DFT results

| Crystal | Case | Theory | Remark | ⁶⁹Ga isotropic hyperfine coupling [MHz] | Ga-69 dipolar hyperfine constant A<sub>dip</sub> (A∥ = A<sub>iso</sub> + 2A_dip) [MHz] |
|---|---|---|---|---|---|
| wurtzite gallium nitride | Sn<sub>Ga</sub>–v<sub>Ga</sub>, charge 0, spin 1, about Cs symmetry, nucleus: Ga with 4 N at 1.92 to 1.95 Å, 1.93 Å from the atom with the most spin, mean of 2 alike | DD-PBE0 on HSE06 geometries | the isotropic part lacks core polarization | -47.0 | 1.66 |